r²SCAN+rVV10 predicts that a full inhibitor layer of trimethoxy(propyl)silane (bound by Si(nPr)(OMe)3 + H* → SiC5H13O2* + CH4O) on amorphous HfO2 with 6.7 OH/nm² (1.19 nm² slab cell, inhibitor loading 2.5 molecules/nm²) (remark: one patch of a glass that a learned potential made) has a diameter of the largest gap after removing the most weakly bound molecule of 4.1 angstrom, a van der Waals surface coverage of 0.96, a D_max of the openings in the layer of 1.4 angstrom and a mean height of the topmost atoms of the molecules above the surface of 4.5 angstrom.